Calculated properties

[BLYP] Mg6GeO8 [Fm-3m], +1.6% (001) biaxial strain: mean electron mass = 0.37 electron masses